Simulation summary

Calculations on wurtzite AlN ((0001) film at -1% biaxial strain) with r²SCAN+rVV10 (remark: not checked against measurements) yield a κ⊥ (static, perpendicular to c, fixed strain) of 7.59 and a static dielectric tensor component ε33 at fixed strain of 8.97. Calculations on w-Al₀.₇₅Sc₀.₂₅N with 6.25% O on the anion sublattice and 2.08% compensating vacancies on the cation sublattice ((0001) film at -2% biaxial strain, one quasi-random Al35Sc12N45O3 cell) with r²SCAN+rVV10 (remark: not checked against measurements) yield a κ⊥ (static, perpendicular to c, fixed strain) of 8.65 and a static dielectric tensor component ε33 at fixed strain of 10.82. Calculations on wurtzite AlN co-doped with Zn (33.3% of cation sites) and Ta (16.7% of cation sites) (stress-free, one quasi-random Al24Zn16Ta8N48 cell) with r²SCAN+rVV10 (remark: functionals disagree widely) yield a κ⊥ (static, perpendicular to c, fixed strain) of 10.52 and a static dielectric tensor component ε33 at fixed strain of 25.56. Calculations on wurtzite GaN co-doped with Ca (33.3% of cation sites) and Nb (16.7% of cation sites) (stress-free, one quasi-random Ga24Ca16Nb8N48 cell) with HSE06 (remark: not checked against measurements) yield a κ⊥ (static, perpendicular to c, fixed strain) of 12.97 and a static dielectric tensor component ε33 at fixed strain of 16.03. Calculations on wurtzite AlN co-doped with Mg (16.7% of cation sites) and Ta (8.33% of cation sites) ((0001) film at +2% biaxial strain, one quasi-random Al36Mg8Ta4N48 cell) with r²SCAN+rVV10 (remark: not checked against measurements) yield a κ⊥ (static, perpendicular to c, fixed strain) of 8.83 and a static dielectric tensor component ε33 at fixed strain of 11.10. With r²SCAN, we obtain for Gd-substituted wurtzite Al₀.₈₃Sc₀.₁₇N (12.5% cation-site substitution) (stress-free, one quasi-random Al34Sc8Gd6N48 cell) a κ⊥ (static, perpendicular to c, fixed strain) of 9.81 and a static dielectric tensor component ε33 at fixed strain of 12.92. With r²SCAN, we obtain for wurtzite GaN co-doped with Mg (16.7% of cation sites) and Zr (16.7% of cation sites) (stress-free, one quasi-random Ga32Mg8Zr8N48 cell) (remark: not checked against measurements) a κ⊥ (static, perpendicular to c, fixed strain) of 10.77 and a static dielectric tensor component ε33 at fixed strain of 13.47. With PBEsol, we obtain for Sc-substituted wurtzite GaN (16.7% cation-site substitution) ((0001) film at +1% biaxial strain, one quasi-random Ga40Sc8N48 cell) (remark: not checked against measurements) a κ⊥ (static, perpendicular to c, fixed strain) of 10.97 and a static dielectric tensor component ε33 at fixed strain of 12.78. With PBEsol, we obtain for Ge-substituted wurtzite AlN (cation-site fraction 6.25%) with compensating cation vacancies (cation-site fraction 2.08%) (stress-free, one quasi-random Al44Ge3N48 cell) a κ⊥ (static, perpendicular to c, fixed strain) of 8.46 and a static dielectric tensor component ε33 at fixed strain of 10.77. Calculations on wurtzite AlN with Ca on 16.7% of the cation sites and Hf on 16.7% of the cation sites ((0001) film at +1% biaxial strain, one quasi-random Al32Ca8Hf8N48 cell) with LDA (remark: not checked against measurements) yield a κ⊥ (static, perpendicular to c, fixed strain) of 10.20 and a static dielectric tensor component ε33 at fixed strain of 13.31. With LDA, we obtain for wurtzite Al0.67Sc0.33N with La on 16.7% of the cation sites ((0001) film at -1% biaxial strain, one quasi-random Al24Sc16La8N48 cell) (remark: not checked against measurements) a κ⊥ (static, perpendicular to c, fixed strain) of 14.32 and a static dielectric tensor component ε33 at fixed strain of 17.09. With PBEsol, we obtain for wurtzite AlN co-doped with Zn (12.5% of cation sites) and Ti (12.5% of cation sites) (stress-free, one quasi-random Al36Zn6Ti6N48 cell) a κ⊥ (static, perpendicular to c, fixed strain) of 10.01 and a static dielectric tensor component ε33 at fixed strain of 12.97. Calculations on wurtzite AlN with Er on 41.7% of the cation sites (stress-free, one quasi-random Al28Er20N48 cell) with LDA yield a κ⊥ (static, perpendicular to c, fixed strain) of 10.56 and a static dielectric tensor component ε33 at fixed strain of 13.72. With PBEsol, we obtain for wurtzite GaN with La on 25% of the cation sites (stress-free, one quasi-random Ga36La12N48 cell) (remark: not checked against measurements) a κ⊥ (static, perpendicular to c, fixed strain) of 15.45 and a static dielectric tensor component ε33 at fixed strain of 18.32. With PBEsol, we obtain for Sr-substituted wurtzite ZnO (8.33% cation-site substitution) (stress-free, one quasi-random Zn44Sr4O48 cell) (remark: not checked against measurements) a κ⊥ (static, perpendicular to c, fixed strain) of 9.91 and a static dielectric tensor component ε33 at fixed strain of 10.92. Calculations on wurtzite ZnO ((0001) film at -3% biaxial strain) with PBEsol (remark: not checked against measurements) yield a κ⊥ (static, perpendicular to c, fixed strain) of 9.67 and a static dielectric tensor component ε33 at fixed strain of 10.27.